Computed values

vdW-DF predicts that the (11-20) surface plane of LiNbO3-type LiTaO3 (7.8 Å thick film) has an ionization potential of 7.1 eV.
PBE gives a sheet of MoCrO5S (space group Pm) (2 layers) (remark: doubtful) an ionization potential of 7.9 eV.
PBEsol gives the (001) surface plane of c-Na3SbS4 (14.2 Å thick film) an ionization potential of 6.1 eV.
optB88-vdW predicts that a sheet of WSSe (space group P-3m1) (3 layers) (remark: doubtful) has an ionization potential of 5.2 eV.
PBE+D3(BJ) predicts that an atomically thin sheet of monoclinic LiGaCl4 (space group C2/m, no. 12) (2 monolayers) has an ionization potential of 7.7 eV.
HSE06 gives a sheet of BiSb7S6Se6 (remark: doubtful) an ionization potential of 5.7 eV.
PBE gives the (11-20) surface of Al2CS (space group R3m) (13.8 Å film) an ionization potential of 4.7 eV.
TPSS gives the (11-20) surface plane of trigonal Cd2SeTe (space group P3m1, no. 156) (6.7 Å thick film) an ionization potential of 5.6 eV.
LAK predicts that the (11-20) surface plane of rhombohedral B2NP (space group R3m, no. 160) (7.3 Å thick film) has an ionization potential of 5.3 eV.
PBE predicts that the (110) surface of CaHF (space group F-43m) (9.7 Å film) has an ionization potential of 4.8 eV.
WC predicts that the (010) surface plane of monoclinic BiSbSeTe2 (space group Cm, no. 8) (8.5 Å thick film) has an ionization potential of 4.8 eV.
Experimentally, TlI (Cmcm) has an ionisation energy of 5.6 eV (p-type). r2SCAN predicts that an atomically thin sheet of orthorhombic TlI (space group Cmcm, no. 63) (layer count 1) has an ionization potential of 5.4 eV.
PBE gives the (0001) surface plane of β-Ge3N4 (space group P63/m, no. 176) (6.2 Å thick film) an ionization potential of 6.1 eV.
PBE predicts that the (001) surface of AgP2 (space group P21/c) (18.1 Å film) has an ionization potential of 5.1 eV.
PBE predicts that the (0001) surface plane of corundum-type Ga2O3 (6.8 Å thick film) has an ionization potential of 7.1 eV.
PBEsol gives the (100) surface of Y2Si3N4O3 (space group P-421m) (3.8 Å film) an ionization potential of 5.1 eV.